Compound; Space group; Functional; Result
BaPd2Au; R-3m; DFT-PBEsol; "C13 13.94 GPa; C33 89.42 GPa; C44 6.40 GPa; direction-averaged ωp 5.137 eV; free-carrier plasma energy in the ab plane 6.021 eV; ħω_p,c 2.581 eV"
rhombohedral PbB₂GeO₆; R3̄; DFT-PBEsol; "C13 91.32 GPa; C33 133.3 GPa; C44 42.04 GPa; isotropic Poisson ratio (VRH) 0.310; polycrystalline longitudinal sound velocity 5.891 km/s; transverse acoustic velocity vT in polycrystalline form 3.094 km/s"